{"formula": "diamond cubic Si", "sg": "Fd-3m", "case": "Ga on Si's site next to interstitial Ni, charge 0, spin 1/2, about Cs symmetry, nucleus: Si with 4 Si at 2.34 to 2.36 Å, 4.51 Å from the atom with the most spin, mean of 2 alike", "xc": "DD-PBE0 on HSE06 geometries", "remark": "the isotropic part lacks core polarization", "²⁹Si Fermi contact term [MHz]": -12.0, "²⁹Si dipolar hyperfine coupling T (A∥ = a_iso + 2T) [MHz]": -3.49}
{"formula": "4H-silicon carbide", "case": "Be-N pair (Be(Si)–N(C)), 4H polytype, charge 0, spin 1/2, on the hexagonal site of C and the hexagonal site of Si, about Cs symmetry, nucleus: Si with 4 C at 1.86 to 1.91 Å, 1.86 Å from the atom with the most spin, mean of 2 alike", "xc": "DFT-HSE06", "remark": "the isotropic part lacks core polarization", "²⁹Si Fermi contact term [MHz]": 25.5, "²⁹Si dipolar hyperfine coupling T (A∥ = a_iso + 2T) [MHz]": -1.24}